Simulation summary

AlP(100)/MgS(100) / r2SCAN+rVV10 with HSE06 band edges / valence offset (film less substrate) 1.22 eV / conduction offset (film less substrate) -0.348 eV
P63/mmc BN(0001) on C2/m HgCdO2(11-1) / r2SCAN+rVV10 with HSE06 band edges / valence offset (film less substrate) -0.448 eV / conduction offset (film less substrate) 3.22 eV
CaB$_{2}$O$_{4}$(001)/BAs(110) / r2SCAN+rVV10 with HSE06 band edges / valence offset (film less substrate) -3.65 eV / conduction offset (film less substrate) 1.82 eV
TlBr(100)/rhombohedral Al$_{2}$O$_{3}$(0001) / r2SCAN+rVV10 with HSE06 band edges / valence offset (film less substrate) 2.24 eV / conduction offset (film less substrate) -4.11 eV
RbCaF$_{3}$(100)/MnF$_{2}$(100) / r2SCAN+rVV10 with HSE06 band edges / valence offset (film less substrate) -3.76 eV / conduction offset (film less substrate) 0.139 eV
P42/ncm AuBr(001) on P63/m Si3N4(10-10) / r2SCAN+rVV10 with HSE06 band edges / valence offset (film less substrate) 0.739 eV / conduction offset (film less substrate) -2.55 eV
cubic CsPbBr$_{3}$(100)/orthorhombic SrZrO$_{3}$(010) / r2SCAN+rVV10 with HSE06 band edges / valence offset (film less substrate) 2.99 eV / conduction offset (film less substrate) -1.29 eV
GaSb(110)/Ag$_{2}$O$_{3}$(010) / r2SCAN+rVV10 with HSE06 band edges / valence offset (film less substrate) 1.71 eV / conduction offset (film less substrate) 0.622 eV